DFT results

Crystal, Space group, Case, Method, Remark, Result
Zr2Mo3Ir, "R-3m, #166", +1.5% shear strain between [11-20] and [1-100], HISS, -, calculated energy gap 0.00 eV
BeHgCdO3, "Imm2, #44", -, rSCAN, -, calculated energy gap 0.00 eV
Pt8NiPd, P4/m, "+1.6% biaxial strain in the (001) plane, other dimensions held", CHGNet 0.3.0 (machine-learned potential), without LO-TO splitting, maximum zone-center phonon frequency (no LO-TO splitting) 142 1/cm
SrN3Br, "P2_1/m, #11", -, r2SCAN meta-GGA, -, volumetric mass density 3.809 g/cm³; average nearest-neighbor distance 1.885 Å; lattice parameter a 5.516 Å; cell length b 4.333 Å; cell length c 7.785 Å; cell angle beta (conventional cell) 100.9 degrees